DFT results

low-density a-InGaZnO₄ model with ρ = 5.24 g·cm⁻³, O atom (of a hydroxyl; neighbours In at 2.17 Å (which has 6 O), In at 2.17 Å (6 O); H at 0.973 Å; 0.97 Å from the defect) at interstitial H (charge +1; as a hydroxyl; nearest metals In at 2.4 Å, In at 2.6 Å, Ga at 2.9 Å, Ga at 3.0 Å and Zn at 3.2 Å) by HSE06 ΔSCF on r2SCAN geometries (remark: a learned potential made the glass; without the cell's charged background, about 0.2 eV higher per unit of positive charge) → core-level O 1s binding-energy shift (relative to its element's mean in the defect-free film) 1.46 eV